Calculated properties

r2SCAN+rVV10 predicts that anatase TiO<sub>2</sub>:Zn,Ta (4 Zn and 8 Ta at Ti sites, 12-formula-unit cell) (lowest-energy configuration in the search, zero-stress geometry, symmetry P-1) (remark: not checked against measurements) has an average bond length d<sub>av</sub> of Ta of 1.970 Å, a minimum bond length around Ta of 1.853 Å, a Ta-site ECoN of 5.7, a maximum tantalum offset with respect to its site in the ideal structure of 0.10 Å, an average bond length d<sub>av</sub> of Zn of 2.067 Å and a minimum bond length around Zn of 1.953 Å.